Computed values

glassy SiC2.346N0.5 (mass density 2.732 g cm⁻³) / r2SCAN+rVV10 (remark: a learned potential made the glass) / harmonic heat capacity (500 K): 1.07 J/(g K) / harmonic heat capacity (600 K): 1.18 J/(g K)
glassy bismuth lead oxide (Bi0.58Pb0.42O1.29) / r2SCAN+rVV10 (remark: a learned potential made the glass) / harmonic heat capacity (500 K): 0.235 J/(g K) / harmonic heat capacity (600 K): 0.239 J/(g K)
glassy Ta-doped Nb2O5 (6 cation % Ta) / r2SCAN+rVV10 (remark: a learned potential made the glass; the cells have voids) / harmonic heat capacity (500 K): 0.556 J/(g K) / harmonic heat capacity (600 K): 0.577 J/(g K)
glassy silicon calcium oxide (Si0.56Ca0.44O1.56) / r2SCAN+rVV10 (remark: a learned potential made the glass) / harmonic heat capacity (500 K): 0.910 J/(g K) / harmonic heat capacity (600 K): 0.957 J/(g K)
melt-quenched amorphous La-Ti-Ca-W (26 at.% Ti, 24 at.% Ca and 6 at.% W, balance La) / r2SCAN meta-GGA (remark: a learned potential made the glass; the alloy has partly unmixed) / harmonic heat capacity (500 K): 0.262 J/(g K) / harmonic heat capacity (600 K): 0.263 J/(g K)
glassy Se-Sb (42 at.% Sb, balance Se) / r2SCAN+rVV10 (remark: a learned potential made the glass) / harmonic heat capacity (100 K): 0.199 J/(g K) / harmonic heat capacity (150 K): 0.227 J/(g K) / harmonic heat capacity (200 K): 0.239 J/(g K) / harmonic heat capacity (250 K): 0.245 J/(g K) / harmonic heat capacity (300 K): 0.249 J/(g K) / harmonic heat capacity (400 K): 0.253 J/(g K)
glassy Te-Si (48 at.% Si, balance Te) / r2SCAN+rVV10 (remark: a learned potential made the glass) / harmonic heat capacity (500 K): 0.300 J/(g K) / harmonic heat capacity (600 K): 0.303 J/(g K)
glassy AgSe3 / r2SCAN+rVV10 (remark: a learned potential made the glass) / harmonic heat capacity (500 K): 0.286 J/(g K) / harmonic heat capacity (600 K): 0.287 J/(g K)
glassy hafnium lutetium titanium oxide (Hf0.64Lu0.3Ti0.06O1.85) / r2SCAN+rVV10 (remark: a learned potential made the glass) / harmonic heat capacity (500 K): 0.321 J/(g K) / harmonic heat capacity (600 K): 0.331 J/(g K)
glassy bismuth niobium oxide (Bi0.66Nb0.34O1.84) / r2SCAN+rVV10 (remark: a learned potential made the glass) / harmonic heat capacity (100 K): 0.148 J/(g K) / harmonic heat capacity (150 K): 0.200 J/(g K) / harmonic heat capacity (200 K): 0.239 J/(g K) / harmonic heat capacity (250 K): 0.266 J/(g K) / harmonic heat capacity (300 K): 0.286 J/(g K) / harmonic heat capacity (400 K): 0.311 J/(g K)
amorphous La54Ti46 oxide / r2SCAN+rVV10 (remark: a learned potential made the glass) / harmonic heat capacity (100 K): 0.190 J/(g K) / harmonic heat capacity (150 K): 0.280 J/(g K) / harmonic heat capacity (200 K): 0.346 J/(g K) / harmonic heat capacity (250 K): 0.394 J/(g K) / harmonic heat capacity (300 K): 0.428 J/(g K) / harmonic heat capacity (400 K): 0.470 J/(g K)
glassy AlCaBON (29.8 at.% Al, 8.7 at.% Ca, 7.3 at.% B, 33.6 at.% O and 20.6 at.% N) / r2SCAN+rVV10 (remark: a learned potential made the glass) / harmonic heat capacity (500 K): 0.993 J/(g K) / harmonic heat capacity (600 K): 1.05 J/(g K)
glassy indium gallium zinc aluminum oxide (In0.5Ga0.35Zn0.09Al0.06O1.455) / r2SCAN+rVV10 (remark: a learned potential made the glass) / harmonic heat capacity (500 K): 0.488 J/(g K) / harmonic heat capacity (600 K): 0.503 J/(g K)
glassy tantalum aluminum yttrium oxide (Ta0.71Al0.17Y0.12O2.21) / r2SCAN+rVV10 (remark: a learned potential made the glass) / harmonic heat capacity (100 K): 0.139 J/(g K) / harmonic heat capacity (150 K): 0.205 J/(g K) / harmonic heat capacity (200 K): 0.257 J/(g K) / harmonic heat capacity (250 K): 0.296 J/(g K) / harmonic heat capacity (300 K): 0.327 J/(g K) / harmonic heat capacity (400 K): 0.367 J/(g K)
melt-quenched amorphous Fe-W-B-C (15 at.% W, 10 at.% B and 9 at.% C, balance Fe) / r2SCAN meta-GGA (remark: a learned potential made the glass) / harmonic heat capacity (100 K): 0.178 J/(g K) / harmonic heat capacity (150 K): 0.245 J/(g K) / harmonic heat capacity (200 K): 0.285 J/(g K) / harmonic heat capacity (250 K): 0.310 J/(g K) / harmonic heat capacity (300 K): 0.326 J/(g K) / harmonic heat capacity (400 K): 0.345 J/(g K)
glassy zinc tin gallium oxide (Zn0.5Sn0.38Ga0.12O1.44) / r2SCAN+rVV10 (remark: a learned potential made the glass) / harmonic heat capacity (500 K): 0.503 J/(g K) / harmonic heat capacity (600 K): 0.518 J/(g K)
amorphous Zr61Si39 oxide / r2SCAN+rVV10 (remark: a learned potential made the glass) / harmonic heat capacity (100 K): 0.200 J/(g K) / harmonic heat capacity (150 K): 0.312 J/(g K) / harmonic heat capacity (200 K): 0.402 J/(g K) / harmonic heat capacity (250 K): 0.471 J/(g K) / harmonic heat capacity (300 K): 0.525 J/(g K) / harmonic heat capacity (400 K): 0.599 J/(g K)
glassy Si0.875N0.125:H (12 at.% H, mass density 2.346 g cm⁻³) / r2SCAN+rVV10 (remark: a learned potential made the glass) / harmonic heat capacity (100 K): 0.285 J/(g K) / harmonic heat capacity (150 K): 0.454 J/(g K) / harmonic heat capacity (200 K): 0.587 J/(g K) / harmonic heat capacity (250 K): 0.686 J/(g K) / harmonic heat capacity (300 K): 0.758 J/(g K) / harmonic heat capacity (400 K): 0.853 J/(g K)
glassy Te-Se-Sb-Ge (31 at.% Se, 19 at.% Sb and 12 at.% Ge, balance Te) / r2SCAN+rVV10 (remark: a learned potential made the glass) / harmonic heat capacity (100 K): 0.185 J/(g K) / harmonic heat capacity (150 K): 0.210 J/(g K) / harmonic heat capacity (200 K): 0.221 J/(g K) / harmonic heat capacity (250 K): 0.226 J/(g K) / harmonic heat capacity (300 K): 0.230 J/(g K) / harmonic heat capacity (400 K): 0.233 J/(g K)
melt-quenched amorphous Fe-B-Hf (20 at.% B and 13 at.% Hf, balance Fe) / r2SCAN meta-GGA (remark: a learned potential made the glass) / harmonic heat capacity (100 K): 0.189 J/(g K) / harmonic heat capacity (150 K): 0.259 J/(g K) / harmonic heat capacity (200 K): 0.300 J/(g K) / harmonic heat capacity (250 K): 0.327 J/(g K) / harmonic heat capacity (300 K): 0.344 J/(g K) / harmonic heat capacity (400 K): 0.364 J/(g K)
glassy Si0.278C0.722:H (21 at.% H, mass density 2.175 g cm⁻³) / r2SCAN+rVV10 (remark: a learned potential made the glass) / harmonic heat capacity (100 K): 0.214 J/(g K) / harmonic heat capacity (150 K): 0.389 J/(g K) / harmonic heat capacity (200 K): 0.557 J/(g K) / harmonic heat capacity (250 K): 0.710 J/(g K) / harmonic heat capacity (300 K): 0.846 J/(g K) / harmonic heat capacity (400 K): 1.07 J/(g K)
glassy S-As (16 at.% As, balance S) / r2SCAN+rVV10 (remark: a learned potential made the glass) / harmonic heat capacity (500 K): 0.610 J/(g K) / harmonic heat capacity (600 K): 0.619 J/(g K)
amorphous Ti62Zr38 oxide / r2SCAN+rVV10 (remark: a learned potential made the glass) / harmonic heat capacity (500 K): 0.686 J/(g K) / harmonic heat capacity (600 K): 0.711 J/(g K)
glassy hafnium aluminum zirconium oxide (Hf0.71Al0.19Zr0.1O1.905) / r2SCAN+rVV10 (remark: a learned potential made the glass) / harmonic heat capacity (100 K): 0.125 J/(g K) / harmonic heat capacity (150 K): 0.189 J/(g K) / harmonic heat capacity (200 K): 0.242 J/(g K) / harmonic heat capacity (250 K): 0.282 J/(g K) / harmonic heat capacity (300 K): 0.312 J/(g K) / harmonic heat capacity (400 K): 0.350 J/(g K)